{"formula": "tetragonal Ru12Al2Ge", "sg": "#87", "xc": "PET-OMat-S (machine-learned potential)", "elastic modulus C44 [GPa]": 97.24, "Poisson's ratio from the Hill-averaged bulk and shear moduli": 0.347, "polycrystalline longitudinal sound velocity [km s⁻¹]": 5.845, "polycrystalline shear wave velocity [km s⁻¹]": 2.829, "Debye temperature from elastic wave velocities [K]": 393.4}
{"formula": "cubic NbPt3", "sg": "#221", "case": "on the lattice of NbIr3", "xc": "HSE06", "elastic modulus C44 [GPa]": 104.0, "Poisson's ratio from the Hill-averaged bulk and shear moduli": 0.379, "polycrystalline longitudinal sound velocity [km s⁻¹]": 5.083, "polycrystalline shear wave velocity [km s⁻¹]": 2.242, "Debye temperature from elastic wave velocities [K]": 308.3}
{"formula": "cubic NbIrSi", "sg": "#216", "xc": "PBEsol", "elastic modulus C44 [GPa]": 105.5, "Poisson's ratio from the Hill-averaged bulk and shear moduli": 0.324, "polycrystalline longitudinal sound velocity [km s⁻¹]": 5.737, "polycrystalline shear wave velocity [km s⁻¹]": 2.925, "Debye temperature from elastic wave velocities [K]": 379.3}
{"formula": "TlAlF6", "sg": "R-3", "xc": "SevenNet-0 (machine-learned potential)", "elastic modulus C44 [GPa]": 41.71, "Poisson's ratio from the Hill-averaged bulk and shear moduli": 0.141, "polycrystalline longitudinal sound velocity [km s⁻¹]": 3.441, "polycrystalline shear wave velocity [km s⁻¹]": 2.226, "Debye temperature from elastic wave velocities [K]": 303.7}
{"formula": "rhombohedral Ir2CuAl4", "sg": "#166", "xc": "SevenNet-0 (machine-learned potential)", "elastic modulus C44 [GPa]": 20.73, "Poisson's ratio from the Hill-averaged bulk and shear moduli": 0.429, "polycrystalline longitudinal sound velocity [km s⁻¹]": 4.900, "polycrystalline shear wave velocity [km s⁻¹]": 1.726, "Debye temperature from elastic wave velocities [K]": 235.8}
{"formula": "HfPdAu", "sg": "I4mm", "xc": "PET-OMat-S (machine-learned potential)", "elastic modulus C44 [GPa]": 68.07, "Poisson's ratio from the Hill-averaged bulk and shear moduli": 0.338}
{"formula": "FeAl5", "sg": "P-62m", "xc": "SevenNet-0 (machine-learned potential)", "elastic modulus C44 [GPa]": 33.51, "Poisson's ratio from the Hill-averaged bulk and shear moduli": 0.339, "polycrystalline longitudinal sound velocity [km s⁻¹]": 6.687, "polycrystalline shear wave velocity [km s⁻¹]": 3.299, "Debye temperature from elastic wave velocities [K]": 453.1}
{"formula": "trigonal K2ZnCoH6", "sg": "#164", "xc": "MACE-MPA-0 (machine-learned potential)", "elastic modulus C44 [GPa]": 9.00, "Poisson's ratio from the Hill-averaged bulk and shear moduli": 0.229, "polycrystalline longitudinal sound velocity [km s⁻¹]": 4.464, "polycrystalline shear wave velocity [km s⁻¹]": 2.647, "Debye temperature from elastic wave velocities [K]": 369.5}
{"formula": "rhombohedral Ni3Tl2SeS", "sg": "#160", "xc": "MACE-MPA-0 (machine-learned potential)", "elastic modulus C44 [GPa]": 19.55, "Poisson's ratio from the Hill-averaged bulk and shear moduli": 0.273, "polycrystalline longitudinal sound velocity [km s⁻¹]": 2.518, "polycrystalline shear wave velocity [km s⁻¹]": 1.407, "Debye temperature from elastic wave velocities [K]": 175.1}
{"formula": "Y5CuIn4", "sg": "P4/mmm", "xc": "PET-OMat-S (machine-learned potential)", "elastic modulus C44 [GPa]": 41.38, "Poisson's ratio from the Hill-averaged bulk and shear moduli": 0.284, "polycrystalline longitudinal sound velocity [km s⁻¹]": 3.924, "polycrystalline shear wave velocity [km s⁻¹]": 2.155, "Debye temperature from elastic wave velocities [K]": 242.9}
{"formula": "rhombohedral LaCr2AlO6", "sg": "#146", "xc": "r2SCAN", "remark": "not the ground state", "elastic modulus C44 [GPa]": 94.61, "maximum local spin moment [Bohr magnetons]": 2.553, "Poisson's ratio from the Hill-averaged bulk and shear moduli": 0.287, "polycrystalline longitudinal sound velocity [km s⁻¹]": 7.615, "polycrystalline shear wave velocity [km s⁻¹]": 4.161, "Debye temperature from elastic wave velocities [K]": 625.5}
{"formula": "rhombohedral Mg4Au3In", "sg": "#166", "xc": "PET-OMAD-S (machine-learned potential)", "elastic modulus C44 [GPa]": 18.40, "Poisson's ratio from the Hill-averaged bulk and shear moduli": 0.364, "polycrystalline longitudinal sound velocity [km s⁻¹]": 3.346, "polycrystalline shear wave velocity [km s⁻¹]": 1.548, "Debye temperature from elastic wave velocities [K]": 197.2}
{"formula": "trigonal ScTiPbN", "sg": "#164", "case": "on the lattice of ScTiSnN", "xc": "PET-MAD-S 1.6 (machine-learned potential)", "elastic modulus C44 [GPa]": 77.32, "Poisson's ratio from the Hill-averaged bulk and shear moduli": 0.246, "polycrystalline longitudinal sound velocity [km s⁻¹]": 5.305, "polycrystalline shear wave velocity [km s⁻¹]": 3.080, "Debye temperature from elastic wave velocities [K]": 407.9}
{"formula": "Ag2CdSiSe4", "sg": "I-42m", "xc": "PET-MAD-S 1.6 (machine-learned potential)", "elastic modulus C44 [GPa]": 18.39, "Poisson's ratio from the Hill-averaged bulk and shear moduli": 0.371, "polycrystalline longitudinal sound velocity [km s⁻¹]": 3.624, "polycrystalline shear wave velocity [km s⁻¹]": 1.640, "Debye temperature from elastic wave velocities [K]": 186.5}
{"formula": "rhombohedral Sr2RhZn", "sg": "#160", "xc": "SevenNet-l3i5 (machine-learned potential)", "elastic modulus C44 [GPa]": 2.60, "Poisson's ratio from the Hill-averaged bulk and shear moduli": 0.323, "polycrystalline longitudinal sound velocity [km s⁻¹]": 2.494, "polycrystalline shear wave velocity [km s⁻¹]": 1.275, "Debye temperature from elastic wave velocities [K]": 131.1}
{"formula": "tetragonal SiGe", "sg": "#115", "xc": "PET-OMat-S (machine-learned potential)", "elastic modulus C44 [GPa]": 63.35, "Poisson's ratio from the Hill-averaged bulk and shear moduli": 0.204, "empirically estimated Vickers hardness [GPa]": 7.961, "polycrystalline longitudinal sound velocity [km s⁻¹]": 6.103, "polycrystalline shear wave velocity [km s⁻¹]": 3.721, "Debye temperature from elastic wave velocities [K]": 436.9}
{"formula": "cubic MgZn3Te4", "sg": "#215", "xc": "PBEsol", "elastic modulus C44 [GPa]": 25.82, "Poisson's ratio from the Hill-averaged bulk and shear moduli": 0.315, "polycrystalline longitudinal sound velocity [km s⁻¹]": 3.724, "polycrystalline shear wave velocity [km s⁻¹]": 1.935, "Debye temperature from elastic wave velocities [K]": 209.3}
{"formula": "rhombohedral Ga7Bi3As2Sb2", "sg": "#160", "xc": "PET-MAD-S 1.6 (machine-learned potential)", "elastic modulus C44 [GPa]": 27.40, "Poisson's ratio from the Hill-averaged bulk and shear moduli": 0.250, "polycrystalline longitudinal sound velocity [km s⁻¹]": 3.752, "polycrystalline shear wave velocity [km s⁻¹]": 2.167, "Debye temperature from elastic wave velocities [K]": 234.5}
{"formula": "IrBO3", "sg": "R-3c", "xc": "PET-OMat-S (machine-learned potential)", "elastic modulus C44 [GPa]": 129.7, "Poisson's ratio from the Hill-averaged bulk and shear moduli": 0.289, "polycrystalline longitudinal sound velocity [km s⁻¹]": 6.553, "polycrystalline shear wave velocity [km s⁻¹]": 3.568, "Debye temperature from elastic wave velocities [K]": 560.5}
{"formula": "rhombohedral Sr2Pt", "sg": "#166", "xc": "SevenNet-l3i5 (machine-learned potential)", "elastic modulus C44 [GPa]": 5.56, "Poisson's ratio from the Hill-averaged bulk and shear moduli": 0.314, "polycrystalline longitudinal sound velocity [km s⁻¹]": 2.141, "polycrystalline shear wave velocity [km s⁻¹]": 1.114, "Debye temperature from elastic wave velocities [K]": 109.1}
{"formula": "tetragonal Sr5CaLi4", "sg": "#123", "xc": "PET-OMat-S (machine-learned potential)", "elastic modulus C44 [GPa]": 8.82, "Poisson's ratio from the Hill-averaged bulk and shear moduli": 0.285, "polycrystalline longitudinal sound velocity [km s⁻¹]": 3.142, "polycrystalline shear wave velocity [km s⁻¹]": 1.722, "Debye temperature from elastic wave velocities [K]": 166.9}
{"formula": "cubic Ti7FeN2", "sg": "#225", "xc": "r2SCAN", "remark": "not the ground state", "elastic modulus C44 [GPa]": 104.0, "maximum local spin moment [Bohr magnetons]": 2.921, "Poisson's ratio from the Hill-averaged bulk and shear moduli": 0.254, "polycrystalline longitudinal sound velocity [km s⁻¹]": 7.812, "polycrystalline shear wave velocity [km s⁻¹]": 4.490, "Debye temperature from elastic wave velocities [K]": 616.0}
{"formula": "tetragonal OsPt4Ni3", "sg": "#139", "xc": "MACE-MPA-0 (machine-learned potential)", "elastic modulus C44 [GPa]": 121.0, "Poisson's ratio from the Hill-averaged bulk and shear moduli": 0.326, "polycrystalline longitudinal sound velocity [km s⁻¹]": 4.682, "polycrystalline shear wave velocity [km s⁻¹]": 2.379, "Debye temperature from elastic wave velocities [K]": 331.1}
{"formula": "rhombohedral CdZn5S4Te2", "sg": "#146", "xc": "Stillinger-Weber (force field)", "elastic modulus C44 [GPa]": 31.07, "Poisson's ratio from the Hill-averaged bulk and shear moduli": 0.313, "polycrystalline longitudinal sound velocity [km s⁻¹]": 5.237, "polycrystalline shear wave velocity [km s⁻¹]": 2.730, "Debye temperature from elastic wave velocities [K]": 316.7}
{"formula": "Sr2Ag2PtO2Se2", "sg": "I4/mmm", "xc": "PET-OMat-S (machine-learned potential)", "elastic modulus C44 [GPa]": 19.79, "Poisson's ratio from the Hill-averaged bulk and shear moduli": 0.320, "polycrystalline longitudinal sound velocity [km s⁻¹]": 3.852, "polycrystalline shear wave velocity [km s⁻¹]": 1.981, "Debye temperature from elastic wave velocities [K]": 244.6}
{"formula": "hexagonal Y3Au2Cd3", "sg": "#189", "xc": "PET-OMat-S (machine-learned potential)", "elastic modulus C44 [GPa]": 32.25, "Poisson's ratio from the Hill-averaged bulk and shear moduli": 0.330, "polycrystalline longitudinal sound velocity [km s⁻¹]": 3.374, "polycrystalline shear wave velocity [km s⁻¹]": 1.700, "Debye temperature from elastic wave velocities [K]": 195.5}
{"formula": "rhombohedral In2Ga5PBi6", "sg": "#160", "xc": "PET-OMAD-S (machine-learned potential)", "elastic modulus C44 [GPa]": 15.48, "Poisson's ratio from the Hill-averaged bulk and shear moduli": 0.327, "polycrystalline longitudinal sound velocity [km s⁻¹]": 2.961, "polycrystalline shear wave velocity [km s⁻¹]": 1.502, "Debye temperature from elastic wave velocities [K]": 158.5}
{"formula": "rhombohedral Ga3AlBSb5", "sg": "#160", "xc": "PET-OMAD-S (machine-learned potential)", "elastic modulus C44 [GPa]": 25.79, "Poisson's ratio from the Hill-averaged bulk and shear moduli": 0.277, "empirically estimated Vickers hardness [GPa]": 4.354, "polycrystalline longitudinal sound velocity [km s⁻¹]": 4.167, "polycrystalline shear wave velocity [km s⁻¹]": 2.313, "Debye temperature from elastic wave velocities [K]": 257.7}
{"formula": "trigonal Pt2AuTe6", "sg": "#162", "xc": "PET-OMat-S (machine-learned potential)", "elastic modulus C44 [GPa]": 31.61, "Poisson's ratio from the Hill-averaged bulk and shear moduli": 0.279, "polycrystalline longitudinal sound velocity [km s⁻¹]": 3.062, "polycrystalline shear wave velocity [km s⁻¹]": 1.696, "Debye temperature from elastic wave velocities [K]": 189.6}
{"formula": "Ti4MoN5", "sg": "I4/mmm", "xc": "MACE-MPA-0 (machine-learned potential)", "elastic modulus C44 [GPa]": 90.15, "Poisson's ratio from the Hill-averaged bulk and shear moduli": 0.294, "polycrystalline longitudinal sound velocity [km s⁻¹]": 8.566, "polycrystalline shear wave velocity [km s⁻¹]": 4.626, "Debye temperature from elastic wave velocities [K]": 721.0}
{"formula": "hexagonal CaCo5", "sg": "#191", "xc": "SevenNet-l3i5 (machine-learned potential)", "elastic modulus C44 [GPa]": 44.03, "Poisson's ratio from the Hill-averaged bulk and shear moduli": 0.358, "polycrystalline longitudinal sound velocity [km s⁻¹]": 5.074, "polycrystalline shear wave velocity [km s⁻¹]": 2.385, "Debye temperature from elastic wave velocities [K]": 331.6}
{"formula": "Al2GeSe", "sg": "I-42d", "xc": "SevenNet-0 (machine-learned potential)", "elastic modulus C44 [GPa]": 20.34, "Poisson's ratio from the Hill-averaged bulk and shear moduli": 0.340, "polycrystalline longitudinal sound velocity [km s⁻¹]": 4.456, "polycrystalline shear wave velocity [km s⁻¹]": 2.193, "Debye temperature from elastic wave velocities [K]": 254.8}